We ran DD-PBE0 on HSE06 geometries on a substitutional Ge impurity at the Al site adjacent to a substitutional Ca impurity at the Al site (Ge_Al–Ca_Al) in w-aluminum nitride (charge -1, spin 1/2, about C1 symmetry, nucleus: N with 3 Al at 1.86 to 1.87 Å and 1 Ge at 1.97 Å, 1.97 Å from the atom with the most spin) (remark: this charge is never the stable one) and found that its isotropic ¹⁴N hyperfine coupling a is 69.8 MHz, its axial ¹⁴N hyperfine coupling b (A∥ = a + 2b) is 7.09 MHz, its quadrupole coupling eQVzz/h of ¹⁴N is 1.22 MHz and its net spin on the atom (in its Voronoi cell) is 0.154 electrons.

We ran ωB97M-V/SMD//B3LYP-D4 on the fifth intermediate in the aqueous cleavage of the Si-N bond of Si(NH2)2(OH)-N(SiH3)2 (a cluster model of silicon nitride) by HF with H3PO4 (3 further explicit waters, etchant at 1 mol/L, its parts already together, associative path; at this point: adduct) and found that its Si-N Wiberg bond order (bond to the leaving group) is 0.63, its intrinsic atomic orbital charge on the central Si is 1.80 e, its intrinsic atomic orbital charge on the leaving N is -1.33 e and its Si-F Wiberg bond order (new bond) is 0.50.

When Re on Ni's site in amorphous Ni50Ta50 (mean over sites) is calculated with RPBE on r2SCAN geometries (remark: not checked against measurements; a learned potential made the glass; only 2 sites gave a value; sites were chosen for an easy hop of the host's atom), the binding energy to a neighbouring Ni vacancy (positive if they attract) is 0.22 eV and the barrier to hop into a neighbouring Ni vacancy is 1.33 eV.

When the elementary step CH3NC(CH3)O* + O* → CH3C(O)NCH2* + OH* on Cu(111) is calculated with rev-vdW-DF2 (remark: this method missed its lab check), the activation barrier from the separately adsorbed reactants is 1.02 eV.